First-principles data

| Formula | Space group | Case | Method | Remark | Result |
|---|---|---|---|---|---|
| amorphous In-Zn-O with In:Zn = 1:5 | - | Zn atom (bonded to 5 O at 2.00 to 2.29 Å), non-defective cell, melt-quench realization 2 | LAK on r2SCAN geometries | such values missed their lab check; a learned potential made the glass | quadrupole coupling C_Q of ⁶⁷Zn 14.9 MHz |
| a free-standing (101) film of 6 cation layers cut from polar orthorhombic (Pca21) Hf0.5Zr0.5O2 | - | polar axis c, Hf and Zr in alternate planes, with 1 × (OH⁻ added on the positive face and H⁺ added on the negative face) per 37 Å² cell | r2SCAN+rVV10 | not checked against measurements | spacing between cation layers 1 and 2 (counted from the polarization's positive face) 1.640 Å; spacing between cation layers 2 and 3 (counted from the polarization's positive face) 1.855 Å; spacing between cation layers 3 and 4 (counted from the polarization's positive face) 1.799 Å; spacing between cation layers 4 and 5 (counted from the polarization's positive face) 1.903 Å; spacing between cation layers 5 and 6 (counted from the polarization's positive face) 1.624 Å |
| diamond cubic elemental silicon | Fd-3m, No. 227 | substitutional Re dopant (Re(Si)), charge 0, spin 1/2, about D2d symmetry, nucleus: Si with 4 Si at 2.35 to 2.36 Å, 4.52 Å from the atom with the most spin, mean of 4 alike | r2SCAN on HSE06 geometries | a mean over unlike nuclei or directions; the isotropic part lacks core polarization | isotropic ²⁹Si hyperfine coupling a 1.43 MHz; axial ²⁹Si hyperfine coupling b (A∥ = a + 2b) -0.18 MHz |
| gaseous Mn(CO) | - | name: carbonylmanganese | ωB97M-V without VV10//ωB97X-D3(BJ) | - | dipole moment 0.11 D |
| W(110) (clean surface) | - | ordered monolayer of the phosphonic acid C12H11O3P (R-PO(OH)2 → RPO3H* + ½ H2, R = biphenyl-4-yl) | r2SCAN+rVV10 on rev-vdW-DF2 geometries | this kind of calculation missed its lab check | packing density with the lowest energy per molecule (out of 3.54, 4.04 and 4.72) 4.72 molecules/nm² |
| bilayer of α-In2Se3-type In2S3 (fourfold side down) in AbBcA BaAcB stacking | - | site order: bottom to top, uppercase = anion | rev-vdW-DF2 | not checked against measurements; rough, as the gap is nearly or fully closed; a layer's own planes slip at some shifts, so it may keep its form only by symmetry | electrostatic potential step (vacuum above minus below) -2561.1 mV; interlayer shear mode of rigid layers 15.3 cm-1; interlayer breathing mode of rigid layers 26.4 cm-1 |
| Al2Lu | Fd-3m, No. 227 | interstitial O (O(i)) | r2SCAN + defect scattering theory | not checked against measurements | residual resistivity in the dilute limit 24.8 μΩ cm per at.% |
| Sn-doped m-HfO2 (P21/c), 6.25 cat% Sn | - | epitaxially strained to the (001) plane of the polar phase at -2% biaxial strain, in its own lowest-energy orientation, single Hf30Sn2O64 SQS | DFT (LDA) | not checked against measurements | mean static permittivity (at fixed strain) 16.6; static permittivity normal to the film (at fixed strain, with its long axis along the film's normal and its twofold axis in the film's plane) 14.3; mean optical permittivity 5.01; lowest principal static permittivity (at fixed strain) 14.0; middle principal static permittivity (at fixed strain) 17.4; highest principal static permittivity (at fixed strain) 18.6 |
| reaction Ti(N(CH3)2)2Cl* + Al(CH3)3Cl* → Ti(N(CH3)2)2(CH3)Cl* + Al(CH3)2Cl* on Al-terminated γ-TiAl(110) | - | - | rev-vdW-DF2 | this method missed its lab check; a lower minimum lies just before the saddle; only an estimate, as no saddle converged | activation barrier from the separately adsorbed reactants 1.46 eV |
| methylated amorphous SiO2 with 2.8 Si-CH3/nm² and 1.4 OH/nm² (model of SiOCH) | - | RuO4 adsorbed, surface cell area 1.45 nm², p = 10 Pa | transition-state theory on ωB97M-V//r2SCAN+rVV10 | not checked against measurements; a lower, reacted state exists; one patch of a glass that a learned potential made; the slab may have a lower form | log10 of the equilibrium fractional coverage by the intact molecule, ignoring reactions (250 °C) -6.6 |
| bare hexagonal La2O3(0001) | - | Cl atom (in Cl3Hf; bonded to Hf) of the adsorbed product of the step HfCl4 → HfCl3* + Cl*, coverage 0.83 per nm² | PBEsol ΔSCF on r2SCAN+rVV10 geometries | its lab check passed, but had no case like this; the product may have lower forms; a little less sure, as it converged slowly | core-level Cl 2p3/2 binding energy (from the vacuum level of the adsorbate-free surface, calibrated to one measured line) 202.72 eV |
| Mo deposition on an Mo(110) substrate by thermal ALD with sequential exposures to MoCl5 and then Zn(C2H5)2 | - | doses: 10 Pa for 2 s then 100 Pa for 10 s, with 5 s purges | a mean-field microkinetic model on rev-vdW-DF2 (worse than guessing on published processes) | this model missed its lab check; no growth of Mo, with solid MoCl2 favoured; that may be false, as this functional puts deposition too far uphill | net Mo growth per cycle (100 °C) 0.00 atoms/nm²; net Mo growth per cycle (200 °C) 0.00 atoms/nm² |
| NH2/NH-terminated amorphous Si3N4 (4.3 NH2/nm², 4.3 NH/nm²) | - | reaction N-H* + Hf(OtBu)4 → N-Hf(OtBu)3* + tBuOH (Hf(OtBu)4 = tetrakis(tert-butoxo)hafnium) at a full inhibitor layer of butanal (bound by butanal → C4H8O*; 0.9 per nm²), lateral cell area: 1.16 nm² | r2SCAN+rVV10 | not checked against measurements; its edge-sharing tetrahedra may be unusually reactive; one patch of a glass that a learned potential made; the slab has a lower form | reaction energy (from the separated reactants to the adsorbed products) -1.26 eV |
| Co(acac)3 crystal | - | 4 formula units per primitive cell of the P21/c molecular crystal | rev-vdW-DF2 | - | mean Co-O bond length 1.889 Å; shortest intermolecular O-H contact 2.32 Å; shortest intermolecular H-H contact 2.17 Å; shortest intermolecular C-H contact 2.75 Å; shortest intermolecular Co-C contact 4.32 Å |
| PF3/RuAl(100) adlayer system with Al termination | - | simulation cell of 1.07 nm² in the surface plane | harmonic free energies on RPBE//rev-vdW-DF2 | not checked against measurements; rough, and ignores reactions | equilibrium coverage (200 °C, under 10 Pa of PF3) 0.9 per nm²; equilibrium coverage (300 °C, under 10 Pa of PF3) 0.0 per nm²; equilibrium coverage (400 °C, under 10 Pa of PF3) 0.0 per nm² |
| 4H-carborundum | - | S on the C site (S(C)), 4H polytype, +2 charge state at the carbon h site | HSE06 (partly with r2SCAN force constants) + T-matrix | not checked against measurements; the defect's scattering is probably a little low; a weak resonance can come from the cell's size | resonant phonon-scattering frequency 7.3 THz |
| monoclinic HfO2 | P21/c | interstitial C, net spin 1 μB at charge +1 and 0 μB at charge 0 | HISS | such values missed their lab check | relaxation energy (charge +1, from the geometry of charge 0) 1.60 eV; Huang Rhys factor (charge +1, from the geometry of charge 0) 40; effective phonon energy (charge +1, along the +1/0 configuration coordinate) 36 meV; relaxation energy (charge 0, from the geometry of charge +1) 1.67 eV; Huang Rhys factor (charge 0, from the geometry of charge +1) 34; effective phonon energy (charge 0, along the +1/0 configuration coordinate) 46 meV |
| decomposition of surface-bound CH2C(CH)CH2O to surface-bound CH2C(C)CH2O and hydrogen adatom on Ru(10-15) | - | - | optB88-vdW//rev-vdW-DF2 | the same calculation in rev-vdW-DF2 missed its lab check | activation barrier from the adsorbed reactant 0.14 eV |
| aqueous cleavage of the Si-Si bond of Si(OSiH3)3-SiH3 (a cluster model of silicon under its native oxide) by water | - | associative reaction in pure water with 3 more waters included explicitly | r2SCAN-D4/SMD//B3LYP-D4 | this method missed its lab check; in ωB97M-V/SMD it lies below a neighboring minimum, so is no barrier from that side | Gibbs energy of the fourth transition state relative to the separated reactants (2 H transfers, 25 °C) 64.1 kJ/mol |
| gaseous CCl2Br | - | name: bromodichloromethyl radical | B2GP-PLYP-D3(BJ)//ωB97X-D3(BJ) | - | adiabatic ionization energy 7.91 eV |
| wurtzite gallium mononitride | P6_3mc, No. 186 | Sr on the Ga site (Sr(Ga)), spin-polarized, total moment 1 μB at charge state 0 and 0 μB at charge state -1 | DFT (r2SCAN) | from an extrapolated curve; such barriers missed their lab check, and real ones can be far lower | classical capture barrier from the configuration-coordinate curves (hole capture at charge -1) 0.01 eV |
| amorphous WO3 with 4.1 OH per nm² (a model of tungsten's native oxide) versus amorphous SiO2 with 4.1 OH per nm² | - | initial uptake of bis(tert-butylimido)bis(dimethylamido)molybdenum with no inhibitor, precursor at 10 Pa | transition-state theory on r2SCAN+rVV10 (no better than guessing on published processes) | this method missed its lab check on sticking probabilities; first steps on ideal surfaces, not a film's selectivity; one patch of a glass that a learned potential made; the slab has a lower form; this approach missed its lab check on selectivity; uptake on SiO2 may be too high; uptake on oxidised W may be too high | log10 of the uptake rate on oxidised W over that on SiO2 (150 °C) 0.0; log10 of the uptake rate on oxidised W over that on SiO2 (250 °C) 0.0; log10 of the uptake rate on oxidised W over that on SiO2 (350 °C) 0.0 |
| amorphous In-Ga-Zn oxide (In:Ga:Zn = 4:2:3) | - | O atom (bonded to 2 In and 2 Zn at 1.91 to 2.26 Å), defect-free, quenched sample 5 | r2SCAN with semicore states | such values missed their lab check; a learned potential made the glass | quadrupole coupling C_Q of ¹⁷O 1.94 MHz |
| InGaZnO4 (amorphous) | - | Zn atom (with a share of the trapped electrons; neighbours O at 1.96, 1.97 and 1.97 Å; nearest metal In at 2.73 Å; 2.45 Å from the defect) at interstitial H (charge -1; as a hydroxyl; nearest metals Zn at 2.4 Å, Zn at 2.6 Å, In at 2.8 Å, In at 2.8 Å and In at 2.9 Å) | DFT (r2SCAN) | a learned potential made the glass; it may ionize in a larger cell; metals trap two of the electrons, and in HSE06 such forms are almost never as stable as charge +1 | gain of s electrons in the atom's sphere (relative to the same atom without the defect) 0.06 |
| La2B3Cl | P-6m2, No. 187 | r2SCAN-optimized geometry | DFT (r2SCAN) | - | mean Fermi velocity 2.44 ×10⁵ m/s |
| Si(100)-(2×1), with one H on each dimer atom versus amorphous SiO2 with 4.1 OH per nm² | - | initial uptake of SiH3Cl with no inhibitor, precursor at 10 Pa | transition-state theory on optB88-vdW//r2SCAN+rVV10 (no better than guessing on published processes) | r2SCAN+rVV10 missed its lab check on sticking probabilities; first steps on ideal surfaces, not a film's selectivity; one patch of a glass that a learned potential made; the slab has a lower form; this approach missed its lab check on selectivity | log10 of the uptake rate on H-terminated Si over that on SiO2 (400 °C) -5.8; log10 of the uptake rate on H-terminated Si over that on SiO2 (500 °C) -4.8; log10 of the uptake rate on H-terminated Si over that on SiO2 (600 °C) -4.1 |
| Rh2Si (100) surface | Pnma, No. 62 | outer planes as cut: Rh/Rh/Rh/Si at depths of 0.0/0.3/1.0/1.3 Å, axes: 5.5 × 3.9 × 7.4 Å | RPBE//rev-vdW-DF2 | not checked against measurements | surface energy (at mid-range chemical potentials) 2.1 J/m² |
| 180° domain wall on the (11-20) plane in wurtzite ZnS | - | armchair inversion domain boundary | r2SCAN+rVV10 | not checked against measurements | wall energy 200.7 mJ/m²; barrier for the whole wall to move one step 134.1 mJ/m²; field that removes the barrier for the whole wall to move at 0 K 22 MV/cm; change in polarization across the wall 128.5 μC/cm² |
| epitaxial Ag strained to the in-plane lattice of Al(100) | - | 1 ML coverage | r2SCAN+rVV10 | - | work function 4.40 eV; shortest distance from the first layer to substrate Al 2.75 Å; magnitude of the top layer's Hirshfeld spin moment per atom 0.00 μB; top layer's d-band centre relative to the Fermi level -5.09 eV |
| intermediate of the gas-phase ligand exchange Ni(tmeda)Cl2 + AlH3 → NiH(tmeda)Cl + AlH2Cl | - | triplet, with both the old and the new bonds; tmeda: tetramethylethylenediamine | ωB97X-D3(BJ) | - | Ni-Cl distance (bond that the reaction breaks) 2.51 Å; Ni-Cl Mayer bond order (bond that the reaction breaks) 0.35; Al-H distance (bond that the reaction breaks) 1.69 Å; Al-H Mayer bond order (bond that the reaction breaks) 0.53; Ni-H distance (bond that the reaction forms) 1.69 Å; Ni-H Mayer bond order (bond that the reaction forms) 0.43 |
| ZrN | Fm-3m | free-standing 0.43 nm diameter [110] nanowire, 4 atoms per repeat, as Zr2N2, 300 K, current along the wire | DFT (r2SCAN) | not checked against measurements; magnetic here, unlike the bulk, perhaps spuriously | ballistic conductance (Fermi level shifted by -0.2 eV) 0.0195 G₀; ballistic conductance (Fermi level shifted by -0.1 eV) 0.0004 G₀; ballistic conductance (Fermi level shifted by +0.1 eV) 0.0001 G₀; ballistic conductance (Fermi level shifted by +0.2 eV) 0.0064 G₀ |
| an adatom of Ni on free-standing monolayer 1T-SnS2 | - | - | hybrid DFT (HSE06) | such sites, shapes and spins missed their lab check | net spin moment (charge -1) 1 μB; distance from the Ni atom to its nearest neighbour, S (charge -1) 2.23 Å; height of the Ni atom above the sheet's outer atomic plane (charge -1) 0.19 Å; Bader charge of the Ni atom (charge -1) 0.36 e |